formula	space group	system	functional	remark	vertical emission energy if radiative (electron capture at charge +1) [eV]	vertical photoionization energy (electron release from charge 0) [eV]	vertical emission energy if radiative (hole capture at charge 0) [eV]	vertical photoionization energy (hole release from charge +1) [eV]
C	Fd-3m	complex formed by substitutional S and interstitial H, net magnetization 0 μB (q = +1), 1 μB (q = 0)	DFT-r2SCAN	such energies were too low in their lab check	0.64	1.44	2.92	3.72